Calculated properties

amorphous SiO2 with 4.1 OH/nm², reaction MoF6 → MoF5* + F* at a full inhibitor layer of trimethoxy(propyl)silane (bound by Si(nPr)(OMe)3 + H* → SiC5H13O2* + CH4O; 2.8 per nm²), 10 Pa gas pressure, 1.45 nm² cell
functional: transition-state theory on rev-vdW-DF2//r²SCAN+rVV10
remark: not checked against measurements; an inhibitor lifts off the surface, over an unknown barrier; an unconfirmed saddle; includes a rearrangement of the surface; one patch of a glass that a learned potential made; the product can fall back, so it assumes a further step that takes 1 s; the slab has a lower form; with estimated vibrations
log10 of the net rate per site in s⁻¹, ignoring competing reactions (250 °C): -16.9
log10 of the net rate per site in s⁻¹, ignoring competing reactions (400 °C): -15.9
log10 of the net rate per site in s⁻¹, ignoring competing reactions (550 °C): -15.2